Calculated properties

Sc2Sb2Se4TeS, isolated sheet
functional: HSE06
remark: doubtful: it includes the strain energy of another functional's geometry
enthalpy of mixing from the two-dimensional end members ScSbSe2Te and ScSbSe2S of the same structure type: -3.070 meV/atom